| Formula | Space group | System | Functional | Remark | Result |
|---|---|---|---|---|---|
| ordered Ba$_{0.5}$Ca$_{0.5}$S | No. 166 | -0.8% biaxial strain in the (0001) plane | PET-MAD-S 1.6 (machine-learned potential) | - | strain energy per atom 1.040 meV/atom; average in-plane stress (tensile positive) -0.746 GPa |
| Ba2BiSbO6 | C2/m | +3% uniaxial strain along [100] | BLYP+D3 | - | strain energy per atom 6.198 meV/atom; uniaxial stress (tension positive) 3.828 GPa |
| B1 BaO | - | +0.5% biaxial strain in the (001) plane | GGA-PBEsol | - | strain energy per atom 0.414 meV/atom; average in-plane stress (tensile positive) 0.737 GPa |
| Ge$_{2}$Si | No. 141 | +2% biaxial strain in the (110) plane | r²SCAN | - | strain energy per atom 7.825 meV/atom; average in-plane stress (tensile positive) 2.921 GPa |
| LuCoH$_{6}$ | No. 166 | +2.25% biaxial strain in the (0001) plane, other dimensions held | PET-OMAD-S+D3(BJ) (machine-learned potential) | - | strain energy per atom 6.368 meV/atom; average in-plane stress (tensile positive) 5.655 GPa |
| rock-salt MgSe | Fm-3m | -1.2% uniaxial strain along [001] | r²SCAN | - | strain energy per atom 1.065 meV/atom; uniaxial stress (tension positive) -1.395 GPa |
| Zn$_{2}$HgAsI$_{3}$ | No. 6 | +2.4% biaxial strain in the (010) plane, other dimensions held | r²SCAN | - | strain energy per atom 4.514 meV/atom; average in-plane stress (tensile positive) 0.799 GPa |
| ordered Sn$_{0.1}$Ge$_{0.3}$Si$_{0.6}$ | No. 44 | -3% biaxial strain in the (100) plane | GFN1-xTB (tight binding) | - | strain energy per atom 18.67 meV/atom; average in-plane stress (tensile positive) -4.101 GPa |
| vacancy-ordered double perovskite Rb2SnCl6 | Fm-3m | +2% uniaxial strain along [001] | r2SCAN+D3(BJ) | - | strain energy per atom 0.601 meV/atom; uniaxial stress (tension positive) 0.353 GPa |
| Sn2Si7C | R3m | -0.75% biaxial strain in the (0001) plane | MACE-MPA-0 (machine-learned potential) | - | strain energy per atom 1.105 meV/atom; average in-plane stress (tensile positive) -1.128 GPa |
| ScAlN2 | C2/m | +2% uniaxial strain along [100] | PET-OMAD-S (machine-learned potential) | - | strain energy per atom 5.262 meV/atom; uniaxial stress (tension positive) 8.603 GPa |
| GaB$_{3}$Sb$_{2}$As$_{2}$ | No. 8 | +2% uniaxial strain along [010] | GGA-PBEsol | - | strain energy per atom 1.258 meV/atom; uniaxial stress (tension positive) 1.149 GPa |
| rock-salt PbSe | Fm-3m | -2.4% uniaxial strain along [111] | GFN1-xTB (tight binding) | - | strain energy per atom 2.396 meV/atom; uniaxial stress (tension positive) -1.212 GPa |
| C | No. 166 | +1.2% uniaxial strain along [0001] | SCAN+rVV10 | - | strain energy per atom 0.081 meV/atom; uniaxial stress (tension positive) 0.476 GPa |
| wurtzite BeO | P63mc | +1.8% shear strain between [11-20] and [0001] | GGA-PBEsol | - | strain energy per atom 0.957 meV/atom; shearing stress 2.463 GPa |
| W2B | I4/mcm | +3% uniaxial strain along [100] | PET-OMAD-S (machine-learned potential) | - | strain energy per atom 12.96 meV/atom; uniaxial stress (tension positive) 11.21 GPa |
| ordered In$_{0.25}$Al$_{0.75}$P$_{0.5}$As$_{0.5}$ | No. 38 | +3.6% uniaxial strain along [100], other dimensions held | PET-OMat-S (machine-learned potential) | - | strain energy per atom 11.27 meV/atom; uniaxial stress (tension positive) 4.165 GPa |
| delafossite CuGaO$_{2}$ | No. 166 | +1.6% uniaxial strain along [0001] | MACE-MPA-0 (machine-learned potential) | - | strain energy per atom 3.046 meV/atom; uniaxial stress (tension positive) 5.305 GPa |
| AlBN2 | Cm | -1.5% biaxial strain in the (001) plane | LDA | - | strain energy per atom 7.100 meV/atom; average in-plane stress (tensile positive) -8.663 GPa |
| NiAs-type MgTe | P63/mmc | +3% biaxial strain in the (11-20) plane, other dimensions held | GGA-PBEsol | - | strain energy per atom 15.77 meV/atom; average in-plane stress (tensile positive) 3.052 GPa |
| TiO$_{2}$ | No. 33 | +1% uniaxial strain along [010] | LDA+U | - | strain energy per atom 0.233 meV/atom; uniaxial stress (tension positive) 0.309 GPa |
| MgHgZnCdTe4 | Cm | -3% biaxial strain in the (010) plane | r2SCAN+D4+SOC | - | strain energy per atom 11.77 meV/atom; average in-plane stress (tensile positive) -1.825 GPa |
| AcZn$_{2}$VN$_{4}$ | No. 121 | +2% uniaxial strain along [001], other dimensions held | r²SCAN | - | strain energy per atom 2.286 meV/atom; uniaxial stress (tension positive) 2.688 GPa |
| Nb$_{3}$Rh | No. 223 | +0.75% biaxial strain in the (001) plane | PET-MAD-S 1.6 (machine-learned potential) | - | strain energy per atom 2.312 meV/atom; average in-plane stress (tensile positive) 2.761 GPa |
| GaAl3N4 | Amm2 | +1% uniaxial strain along [100] | PET-MAD-S 1.6+D3(BJ) (machine-learned potential) | - | strain energy per atom 1.064 meV/atom; uniaxial stress (tension positive) 3.200 GPa |
| TaPtAl | No. 216 | -3.6% uniaxial strain along [110], other dimensions held | mBEEF | - | strain energy per atom 24.67 meV/atom; uniaxial stress (tension positive) -12.48 GPa |
| ZnSe | R3m | +2% biaxial strain in the (0001) plane, other dimensions held | Stillinger-Weber (force field) | - | strain energy per atom 8.493 meV/atom; average in-plane stress (tensile positive) 2.985 GPa |
| In$_{2}$GaTe$_{2}$Se | No. 164 | +3% biaxial strain in the (11-20) plane, other dimensions held | optPBE-vdW | - | strain energy per atom 12.57 meV/atom; average in-plane stress (tensile positive) 2.231 GPa |
| hcp Au | - | -0.5% uniaxial strain along [11-20] | r2SCAN+D3(BJ) | doubtful: the k-mesh, or the interpolation on it, may be too coarse | strain energy per atom 0.210 meV/atom; uniaxial stress (tension positive) -0.850 GPa |
| CoPS | No. 31 | -1% uniaxial strain along [100] | LDA | - | strain energy per atom 1.094 meV/atom; uniaxial stress (tension positive) -2.657 GPa |
| ordered In$_{0.2}$Al$_{0.8}$Sb | No. 44 | +3% biaxial strain in the (001) plane | r²SCAN | - | strain energy per atom 13.33 meV/atom; average in-plane stress (tensile positive) 2.258 GPa |
| MgSc$_{2}$GeO$_{6}$ | No. 164 | +1.6% biaxial strain in the (0001) plane, other dimensions held | LDA | - | strain energy per atom 5.848 meV/atom; average in-plane stress (tensile positive) 4.991 GPa |